Simulation summary

Rh(111) with adsorbed CF₃CO; r2SCAN+rVV10//rev-vdW-DF2 (remark: the same calculation in rev-vdW-DF2 missed its lab check; the slab's lower magnetic state isn't used); formation energy relative to H₂O(g), CH₄(g), HF(g) and H₂(g): 3.69 eV
cyclo[C(CHC)CCCHCHCH] adsorbed on Mo(321); rev-vdW-DF2 (remark: this method missed its lab check); formation energy w.r.t. CH₄(g) + H₂(g): 6.14 eV
C(CH₂CH₃)CH₂CH₂CH₂CHCH ring adsorbed on Ru(10-11); optB88-vdW//rev-vdW-DF2 (remark: the same calculation in rev-vdW-DF2 missed its lab check); formation energy w.r.t. CH₄(g) + H₂(g): 4.81 eV
substitutional N at the O site in amorphous InGaZnO₄, O site, original bond lengths 1.91 Å (Ga) and 2.14, 2.26, 2.33 Å (In), Fermi energy at the CBM, relative to ½N₂ and ½O₂; HSE (remark: a learned potential made the glass; not checked against measurements, and a related check on crystals missed; one site in one model); formation energy of the defect in the +1 charge state: 6.33 eV; formation energy of the defect in the -1 charge state: 4.02 eV
W(CO)2 adsorbed on W(110); optB88-vdW//rev-vdW-DF2 (remark: the same calculation in rev-vdW-DF2 missed its lab check); energy of formation from W(s), CH₄(g), H₂O(g) and H₂(g): 1.72 eV
SiFI adsorbed on the (111) facet of CoSi₂ with Si as the terminating layer; rev-vdW-DF2 (remark: this method missed its lab check); formation energy relative to HF(g), SiH₄(g), HI(g) and H₂(g): -2.76 eV
Ir(111) with adsorbed Ir(PF₃)₂; RPBE//rev-vdW-DF2 (remark: the same calculation in rev-vdW-DF2 missed its lab check); energy of formation from Ir(s), HF(g), PH₃(g) and H₂(g): -3.25 eV
adsorbed atomic H on Al-terminated RuAl(100) precovered with 22.3 × 10¹⁴ Ru atoms/cm², 1.07 nm² surface supercell; rev-vdW-DF2 (remark: this method missed its lab check on clean surfaces; the surface itself rearranges; the layer rearranges into a lower form than its reference; the layer is metastable); energy of formation from H₂(g): -1.31 eV; change in adsorbate binding energy from the clean surface (positive = weakened, negative = strengthened): -1.11 eV